Simulation summary

Task: estimate the r²SCAN result for tetragonal Na3OsH7 (P42/mnm).
Answer: electron band mass 0.81 m_0

Task: estimate the r²SCAN result for monoclinic Sc6SbAs2Se3 (C2/m).
Answer: absorptive part ε_2 of the interband dielectric function averaged from 800 to 2500 nm 8.0

Q: What does r²SCAN+rVV10 give for monoclinic K3NdDy2Se6 (C2/m)?
A: The shortest Dy–Se distance is 2.88 Å, the shortest Nd–Se distance is 2.95 Å and the shortest K–Se distance is 3.23 Å.

Q: What does r²SCAN give for hexagonal ScCu3Zn2 (P63/mmc)?
A: The CIE 1976 lightness is 81, the a* (CIELAB colour) is 2, the CIELAB b* (+ yellow, − blue) is 16 and the CIELAB chroma is 16.

Task: estimate the r²SCAN shifted to the HSE06 gap result for M'-type europium tantalate.
Answer: refractive index n for 589 nm light polarised at 15° to the c axis 2.01, b-axis refractive index at 589 nm 2.04 and n(589 nm) at 22° from the a axis 2.12

Task: estimate the r²SCAN result for orthorhombic NiPt3Ga (Cmcm) (remark: metallic, and in good metals electrons carry most of the heat).
Answer: Pugh's ratio B/G 3.09, longitudinal wave speed c_L 4.40 km s⁻¹, shear wave velocity 2.09 km s⁻¹, average elastic wave velocity v_m 2.35 km s⁻¹, Debye characteristic temperature 290 K and minimum phonon thermal conductivity 0.82 W m-1 K-1

Q: What does r²SCAN give for cubic BaPdGe (P213)?
A: The main component V_zz of the EFG tensor at Ba is -4.64 ×10²¹ V/m², the asymmetry parameter η of the Ba EFG tensor is 0.00, the magnitude of C_Q(Ba) is 26.5 MHz, the highest nuclear quadrupole resonance frequency of barium is 13.2 MHz, the main component V_zz of the EFG tensor at Pd is 10.4 ×10²¹ V/m² and the asymmetry parameter η of the Pd EFG tensor is 0.00.

Task: estimate the r²SCAN result for rhombohedral K4Sc3RuO8 (R-3m).
Answer: calculated energy band gap 0.63 eV

Task: estimate the r²SCAN+rVV10 result for trigonal CoThBr (P-3m1).
Answer: net magnetization 0.00 Bohr magnetons per atom

Task: estimate the r²SCAN result for orthorhombic CuPdPtSe4 (Imma).
Answer: main component V_zz of the EFG tensor at Cu -0.19 ×10²¹ V/m², asymmetry parameter η of the Cu EFG tensor 0.83, magnitude of C_Q(Cu) 0.988 MHz and highest nuclear quadrupole resonance frequency of copper 0.548 MHz

Task: estimate the r²SCAN result for orthorhombic Na2BeH4 (Pnma).
Answer: E_above_hull 0.0 meV per atom, cohesive energy E_c 2.49 eV atom⁻¹ and mass per unit volume 1.35 g cm⁻³

Q: What does r²SCAN give for trigonal Ra3CdNb2O9 (P-3m1)?
A: The electron occupation of the 4d subshell per cadmium atom is 9.9, the cadmium 4d band centre (filled states only, valence band top at zero) is -6.29 eV, the electron occupation of the 4d subshell per niobium atom is 2.6, the niobium 4d band centre (filled states only, valence band top at zero) is -3.09 eV, the electron occupation of the 2p subshell per oxygen atom is 5.1 and the oxygen 2p band centre (filled states only, valence band top at zero) is -1.70 eV.

Task: estimate the r²SCAN+rVV10 result for monoclinic BaAcAlS4 (P21/m).
Answer: m_e* (6° from [001]) 0.52 m_0, m_e*[010] 0.75 m_0 and electron mass in a direction 6° away from the perpendicular to the b–c plane 0.96 m_0

Task: estimate the r²SCAN result for cubic MnNiCuGa (F-43m).
Answer: imaginary part of the dielectric constant due to interband transitions at 3 eV 12 and imaginary part of the dielectric constant due to interband transitions at 5 eV 7.9

Q: What does HSE give for trigonal Ge2As2Te5 (P-3m1)?
A: The calculated direct band gap is 0.59 eV, the calculated SOC-corrected band gap is 0.35 eV and the calculated lowest direct bandgap including spin-orbit interaction is 0.40 eV.

Q: What does r²SCAN give for 99Ru Mössbauer spectroscopy of tetragonal Ru5AlSi4 (P4/mmm)?
A: The average isomer shift relative to Ru metal is -0.43 mm/s.